First-principles data

Compound & System & Functional & Remark & g(EF) for cation layer 7 [per eV per cation] & g(EF) for cation layer 8 [per eV per cation] \\
\hline
wurtzite-phase Al0.67Sc0.33N(0001) layer between two platinum (111) contacts held at the same potential & 8 cation planes thick, ordered alloy with zigzag chains of the rarer cation, at +2% biaxial strain, fcc Pt strained to fit the film, abrupt single-domain model, planes counted from the interface that the polarization points away from & r2SCAN+rVV10 & not checked against measurements & 0.011 & 0.021 \\